First-principles data

Crystal	Space group	Case	Functional	Remark	Result
Cr-Nb compound CrNb9	P4/mmm	on the lattice of TiNb9	PBEsol	-	near-Fermi-level density of states (DOS, window half-width ≈ 0.2 eV) 1.479 states/eV per atom
Li2MoF6	P312	-	PBEsol	-	near-Fermi-level density of states (DOS, window half-width ≈ 0.2 eV) 0.858 states/eV per atom; spin polarization around the Fermi energy 100 %; maximum spin magnetic moment on a single atom 1.679 Bohr magnetons
Y8ON	C2	+3% biaxial strain in the (010) plane, other dimensions held	PBEsol	-	near-Fermi-level density of states (DOS, window half-width ≈ 0.2 eV) 1.359 states/eV per atom; total energy per atom referenced to zero strain 14.57 meV per atom; average of the two in-plane principal stresses (tension taken as positive) 2.644 GPa
YbNi2Ge2 (ytterbium nickel germanide)	I4/mmm	-	r2SCAN	doubtful: two programs disagree under PBEsol	near-Fermi-level density of states (DOS, window half-width ≈ 0.2 eV) 0.595 states/eV per atom
Ga2In2SeTe3	R3m	-	AM05	-	near-Fermi-level density of states (DOS, window half-width ≈ 0.2 eV) 0.346 states/eV per atom
Nb6FeBi2	P-62m	-4.5% biaxial strain in the (11-20) plane, other dimensions held	MS-B86bl	-	near-Fermi-level density of states (DOS, window half-width ≈ 0.2 eV) 0.649 states/eV per atom
Pt-Cu-Ag compound Pt4Cu3Ag2	Imm2	on the lattice of Rh4Cu3Ag2	PBEsol	-	near-Fermi-level density of states (DOS, window half-width ≈ 0.2 eV) 0.702 states/eV per atom
NiIr2Se4 (nickel iridium selenide)	C2/m	-2.4% uniaxial strain along [001], other dimensions held	PBEsol	-	near-Fermi-level density of states (DOS, window half-width ≈ 0.2 eV) 0.664 states/eV per atom; total energy per atom referenced to zero strain 4.964 meV per atom; axial stress under uniaxial loading (tensile positive) -3.910 GPa
Hf3ZrP4O2	Amm2	-	rSCAN	-	near-Fermi-level density of states (DOS, window half-width ≈ 0.2 eV) 0.136 states/eV per atom
Sn2Pb3Si3	Amm2	-	TM	doubtful: the k-mesh, or the interpolation on it, may be too coarse	near-Fermi-level density of states (DOS, window half-width ≈ 0.2 eV) 0.142 states/eV per atom
ScRu2P2 (scandium ruthenium phosphide)	I4/mmm	-	r²SCAN+rVV10	-	near-Fermi-level density of states (DOS, window half-width ≈ 0.2 eV) 0.372 states/eV per atom
Nb-V-Ru compound Nb2V3Ru3	Cmmm	-	r²SCAN-L	-	near-Fermi-level density of states (DOS, window half-width ≈ 0.2 eV) 0.860 states/eV per atom
SnGe4Pb	P3m1	-	WC	-	near-Fermi-level density of states (DOS, window half-width ≈ 0.2 eV) 0.130 states/eV per atom
PtNi3Si2 (platinum nickel silicide)	P-6m2	at 4.5 GPa	LDA	-	near-Fermi-level density of states (DOS, window half-width ≈ 0.2 eV) 0.545 states/eV per atom
Ag-Ru compound Ag3Ru4	R-3m	-	r2SCAN	-	near-Fermi-level density of states (DOS, window half-width ≈ 0.2 eV) 0.927 states/eV per atom
Nb-Pd compound Nb3Pd2	I4/mmm	-	PBEsol+SOC	-	near-Fermi-level density of states (DOS, window half-width ≈ 0.2 eV) 0.744 states/eV per atom
W2B	I4/mcm	-2.25% uniaxial strain along [001], other dimensions held	HSE06	-	near-Fermi-level density of states (DOS, window half-width ≈ 0.2 eV) 0.444 states/eV per atom; total energy per atom referenced to zero strain 12.20 meV per atom; axial stress under uniaxial loading (tensile positive) -14.65 GPa
Ti-Mn compound Ti7Mn2	C2/m	+1.6% biaxial strain in the (001) plane, other dimensions held	vdW-DF-C09	-	near-Fermi-level density of states (DOS, window half-width ≈ 0.2 eV) 1.061 states/eV per atom
AsS2	R-3m	-	optB86b-vdW	-	near-Fermi-level density of states (DOS, window half-width ≈ 0.2 eV) 0.552 states/eV per atom
Hf-Zn-Al compound Hf2ZnAl	Pmmm	-	LDA	-	near-Fermi-level density of states (DOS, window half-width ≈ 0.2 eV) 0.671 states/eV per atom; mean magnitude of the group velocity on the Fermi surface 3.733 10⁵ m/s
SnCN2	P63/mmc	-	MGGAC	-	near-Fermi-level density of states (DOS, window half-width ≈ 0.2 eV) 0.052 states/eV per atom
alpha-CTa2	P-3m1	-	PBEsol	-	near-Fermi-level density of states (DOS, window half-width ≈ 0.2 eV) 0.235 states/eV per atom; mean magnitude of the group velocity on the Fermi surface 4.512 10⁵ m/s
Zr2InN (zirconium indium nitride)	P63/mmc	+6.75% shear strain between [0001] and [1-100]	LAK	-	near-Fermi-level density of states (DOS, window half-width ≈ 0.2 eV) 0.406 states/eV per atom
Sr2IrPtSi2 (strontium iridium platinum silicide)	P-4m2	+5.4% shear strain between [100] and [001]	PBEsol	-	near-Fermi-level density of states (DOS, window half-width ≈ 0.2 eV) 0.325 states/eV per atom; total energy per atom referenced to zero strain 6.495 meV per atom; shear stress τ 1.729 GPa